Task: estimate the r2SCAN+rVV10 result for AgAuS (No. 11) (-2% (100) biaxial strain).
Answer: strain energy 4.284 meV atom⁻¹ and average in-plane normal stress (+ tensile, − compressive) -1.581 GPa

Task: estimate the rVV10 result for BaO6SSe (No. 146).
Answer: lowest optical phonon frequency at Γ (imaginary shown as negative) 57.36 cm⁻¹

Q: What does vdW-DF2 give for Ge3Sn (No. 160) (+1% (0001) biaxial strain)?
A: The volume is 30 Å³ per atom.

Task: estimate the GGA-PBEsol result for InMgRbSr (No. 216) (lattice fixed to that of BaSrMgIn).
Answer: density of states within about 0.2 eV of the Fermi energy 0.873 states/eV per atom, average Fermi velocity 3.910 10⁵ m/s, Drude ħω_p (rms average over x, y and z) 3.292 eV and bulk resistivity × MFP, directional mean 20.20 10⁻¹⁶ Ω m²